We ran RPBE//rev-vdW-DF2 on an adlayer of CH3O on Al/Ru-terminated RuAl(110) (1.01 nm² cell) (remark: not checked against measurements; the surface itself rearranges; at best metastable in rev-vdW-DF2; may be far too high, as forms that rebuild the surface were set aside) and found that its mean formation energy per adsorbate (12.8 per nm², against CH4(g), H2O(g) and H2(g)) is 2.52 eV.
We ran rev-vdW-DF2 on an adsorbed layer of CH on Al-terminated Ni2Al3(10-11) (A = 1.21 nm²) (remark: not checked against measurements) and found that its mean formation energy per adsorbate (0.8 per nm², against CH4(g) and H2(g)) is 0.09 eV, its mean formation energy per adsorbate (4.1 per nm², against CH4(g) and H2(g)) is 0.22 eV, its mean formation energy per adsorbate (5.0 per nm², against CH4(g) and H2(g)) is 0.44 eV, its mean formation energy per adsorbate (5.8 per nm², against CH4(g) and H2(g)) is 0.58 eV and its mean formation energy per adsorbate (8.3 per nm², against CH4(g) and H2(g)) is 0.89 eV.
We ran r²SCAN+rVV10//rev-vdW-DF2 on SiCl/Ti5Si3(0001), Si/Ti-terminated surface (A = 1.44 nm²) (remark: not checked against measurements; at best metastable in rev-vdW-DF2; lies above a mixture of thinner and denser layers in rev-vdW-DF2; run without spin, with rev-vdW-DF2's change with spin added; the program warned about an electronic state) and found that its mean formation energy per adsorbate (6.3 per nm², against SiH4(g), HCl(g) and H2(g)) is -1.40 eV.
We ran rev-vdW-DF2 on an adlayer of CH3CH(CH2)CH3 on Al-terminated D023-ZrAl3(110) (1.47 nm² cell) (remark: not checked against measurements) and found that its mean formation energy per adsorbate (4.8 per nm², against CH4(g) and H2(g)) is 2.22 eV and its mean formation energy per adsorbate (5.4 per nm², against CH4(g) and H2(g)) is 2.48 eV.